Compound & Symmetry & System & Functional & Remark & Result \\
\hline
Zr2InC MAX phase & P63/mmc & -3% biaxial strain in the (0001) plane & vdW-DF-cx & - & density of states within about 0.2 eV of the Fermi energy 0.316 states/eV per atom \\
NbTa2Ge3Si3 & C2, #5 & +1.5% uniaxial strain along [100] & MS2 & - & density of states within about 0.2 eV of the Fermi energy 0.357 states/eV per atom \\
Ni3PtSi4 & Pm & - & GGA-PBEsol & - & density of states within about 0.2 eV of the Fermi energy 0.278 states/eV per atom \\
AuLiB2Si2 & P-3m1, #164 & - & GGA-PBE & - & density of states within about 0.2 eV of the Fermi energy 0.157 states/eV per atom \\
Ni2PdPtSi4 & Pm, #6 & -2.4% biaxial strain in the (010) plane & GGA-PBE & - & density of states within about 0.2 eV of the Fermi energy 0.325 states/eV per atom; energy relative to the unstrained structure 7.845 meV atom⁻¹; average of the two in-plane principal stresses (tension taken as positive) -3.457 GPa \\
NbTaC2 & R-3m, #166 & +3.6% biaxial strain in the (0001) plane, other dimensions held & GGA-PBEsol & - & density of states within about 0.2 eV of the Fermi energy 0.359 states/eV per atom; average electron speed at the Fermi level 7.011 10⁵ m/s; energy relative to the unstrained structure 63.42 meV atom⁻¹; average of the two in-plane principal stresses (tension taken as positive) 23.90 GPa \\
CoNiGe2 & Pmn21 & +2% biaxial strain in the (001) plane & GGA-PBEsol & - & density of states within about 0.2 eV of the Fermi energy 0.434 states/eV per atom \\
Nb3ZrHfCN4 & Imm2, #44 & -1% biaxial strain in the (001) plane & GGA-PBE & - & density of states within about 0.2 eV of the Fermi energy 0.410 states/eV per atom; energy relative to the unstrained structure 3.584 meV atom⁻¹; average of the two in-plane principal stresses (tension taken as positive) -4.821 GPa \\
Hf2Si2PI & P4mm, #99 & +2% uniaxial strain along [001], other dimensions held & AM05 & doubtful & density of states within about 0.2 eV of the Fermi energy 0.195 states/eV per atom \\
SbSe & Fm-3m & - & LAK & - & density of states within about 0.2 eV of the Fermi energy 0.770 states/eV per atom; average electron speed at the Fermi level 11.05 10⁵ m/s \\
PdCuAuSn & Pmm2 & - & GGA-PBE & - & density of states within about 0.2 eV of the Fermi energy 0.381 states/eV per atom \\
CuAl & Pm-3m, #221 & started as P4/mmm & GGA-PBEsol & - & density of states within about 0.2 eV of the Fermi energy 0.322 states/eV per atom; average electron speed at the Fermi level 8.945 10⁵ m/s; energy relative to the CsCl-type phase 0.030 meV atom⁻¹ \\
Sn2Si3Ge5 & Cm, #8 & +2.4% biaxial strain in the (100) plane & GGA-PBEsol & doubtful & density of states within about 0.2 eV of the Fermi energy 0.032 states/eV per atom \\
AlCoRuTa & P4mm, #99 & at 2 GPa & LDA & - & density of states within about 0.2 eV of the Fermi energy 0.570 states/eV per atom; average electron speed at the Fermi level 3.359 10⁵ m/s \\
VTa2N3 & P-6, #174 & on the lattice of Ta2NbN3 & vdW-DF2 & - & density of states within about 0.2 eV of the Fermi energy 0.261 states/eV per atom \\
TiMo2S6 & C2/m, #12 & - & LDA & - & density of states within about 0.2 eV of the Fermi energy 0.354 states/eV per atom \\
NbSiC2 & P3m1 & - & r²SCAN & - & density of states within about 0.2 eV of the Fermi energy 0.199 states/eV per atom \\
Ti4WC5 & R-3m, #166 & - & LDA & - & density of states within about 0.2 eV of the Fermi energy 0.249 states/eV per atom \\
tetragonal BaFe2As2 & I4/mmm & -0.5% biaxial strain in the (001) plane & GGA-PBE & doubtful & density of states within about 0.2 eV of the Fermi energy 0.674 states/eV per atom; energy relative to the unstrained structure 0.415 meV atom⁻¹; average of the two in-plane principal stresses (tension taken as positive) -0.603 GPa \\
Si2CGe & Cm, #8 & +2% biaxial strain in the (010) plane, other dimensions held & rSCAN & doubtful: the k-mesh, or the interpolation on it, may be too coarse & density of states within about 0.2 eV of the Fermi energy 0.111 states/eV per atom \\
Ta4N & Pm-3m, #221 & - & GGA-PBE & - & density of states within about 0.2 eV of the Fermi energy 0.684 states/eV per atom \\
indium & R-3m, #166 & - & GGA-PBEsol & doubtful: the k-mesh, or the interpolation on it, may be too coarse & density of states within about 0.2 eV of the Fermi energy 0.494 states/eV per atom; average electron speed at the Fermi level 11.51 10⁵ m/s \\
Nb2Se3 & P21/m, #11 & -2.4% uniaxial strain along [100] & GGA-PBE & - & density of states within about 0.2 eV of the Fermi energy 0.513 states/eV per atom; energy relative to the unstrained structure 3.408 meV atom⁻¹; uniaxial stress (tension positive) -2.286 GPa \\
VNbN & P3m1 & - & r²SCAN & - & density of states within about 0.2 eV of the Fermi energy 0.473 states/eV per atom; average electron speed at the Fermi level 4.727 10⁵ m/s \\